Computed values

[DFT (r2SCAN)] AlAs, zinc atom occupying an aluminum lattice site: unpaired electrons (charge 0) = 1, unpaired electrons (charge -1) = 0.0
[r2SCAN+rVV10] tungstenite (WS2) [P63/mmc, #194], sodium atom occupying a tungsten lattice site (remark: the spin is unsure): unpaired electrons (charge 0) = 1, unpaired electrons (charge -2) = 1, local moment on the Na atom (charge 0, in its PAW sphere) = 0.00 μB, local moment on the Na atom (charge -2, in its PAW sphere) = 0.00 μB
[DFT (r2SCAN)] TiZrPb2O6 [R3m, #160], arsenic in an interstitial position (remark: the spin is unsure; a lower state may be missing): unpaired electrons (charge +5) = 0.0, unpaired electrons (charge +3) = 0.0, unpaired electrons (charge +2) = 1, unpaired electrons (charge +1) = 0.0, unpaired electrons (charge -1) = 0.0, local moment on the As atom (charge +2, in its PAW sphere) = 0.24 μB
[DFT (r2SCAN)] rutile SnO2 [P42/mnm], C on Sn's site (remark: the spin is unsure): unpaired electrons (charge +1) = 1, unpaired electrons (charge 0) = 0.0, local moment on the C atom (charge +1, in its PAW sphere) = 0.00 μB
[DFT (r2SCAN)] ZrSiO4 [I41/amd, #141], zinc atom occupying a zirconium lattice site: unpaired electrons (charge 0) = 0.0, unpaired electrons (charge -1) = 1, unpaired electrons (charge -2) = 0.0
[DFT (r2SCAN)] α-AlF3 [R-3c, #167], zinc atom occupying an aluminum lattice site: unpaired electrons (charge 0) = 1, unpaired electrons (charge -1) = 0.0
[DFT (r2SCAN)] fluorite CaF2, titanium atom occupying a calcium lattice site (remark: the spin is unsure): unpaired electrons (charge +2) = 0.0, unpaired electrons (charge +1) = 1, unpaired electrons (charge 0) = 2, unpaired electrons (charge -2) = 2, local moment on the Ti atom (charge +1, in its PAW sphere) = 0.94 μB, local moment on the Ti atom (charge 0, in its PAW sphere) = 1.76 μB
[DFT (r2SCAN)] GaP, iron atom occupying a gallium lattice site: unpaired electrons (charge 0) = 5, unpaired electrons (charge -1) = 4, unpaired electrons (charge -2) = 3, local moment on the Fe atom (charge 0, in its PAW sphere) = 3.57 μB, local moment on the Fe atom (charge -1, in its PAW sphere) = 3.19 μB, local moment on the Fe atom (charge -2, in its PAW sphere) = 2.52 μB
[r2SCAN+rVV10] orthorhombic Sb2Se3 [Pnma], C on Sb's site, on the 4c site with 5 Se neighbours at a mean 2.84 Å: unpaired electrons (charge +1) = 0.0, unpaired electrons (charge 0) = 1, unpaired electrons (charge -1) = 0.0, local moment on the C atom (charge 0, in its PAW sphere) = 0.33 μB
[DFT (r2SCAN)] BN [F-43m, #216], magnesium atom occupying a boron lattice site (remark: the spin is unsure): unpaired electrons (charge +1) = 2, unpaired electrons (charge 0) = 1, unpaired electrons (charge -1) = 0.0, local moment on the Mg atom (charge +1, in its PAW sphere) = 0.05 μB
[r2SCAN+rVV10] α-GeTe [R3m], Zr on Ge's site (remark: the spin is unsure): unpaired electrons (charge +2) = 0.0, unpaired electrons (charge +1) = 1, unpaired electrons (charge 0) = 0.0, local moment on the Zr atom (charge +1, in its PAW sphere) = 0.26 μB
[DFT (r2SCAN)] CuAu-ordered Ga0.5Al0.5As [P-4m2, #115], platinum atom occupying a gallium lattice site, atomically ordered alloy (remark: the spin is unsure): unpaired electrons (charge +2) = 1, unpaired electrons (charge -2) = 1, local moment on the Pt atom (charge +2, in its PAW sphere) = 0.26 μB, local moment on the Pt atom (charge -2, in its PAW sphere) = 0.36 μB